First-principles data

When the Lu_{Sn} defect in perovskite BaSnO₃ (1 out of 8) is calculated with r²SCAN+rVV10 (remark: doubtful), the net spin moment of the cell is 0.323 μB and the largest spin moment on one atom is 0.026 μB.

We ran r²SCAN+D3(BJ)-ATM on the Fᵢ⁰ defect in Rb₂LiAlH₆ (space group P3̄m1, trigonal) (60 atoms/cell) and found that its net spin moment of the cell is 1 μB and its largest spin moment on one atom is 0.040 μB.